MgZn5Se6 (P3m1) was studied in SevenNet-0 (machine-learned potential), where its heat of formation equals -0.80 eV per atom.

Within DFT-PBEsol, GaInSb2 (P3m1, No. 156) is found to have a heat of formation of -0.08 eV per atom.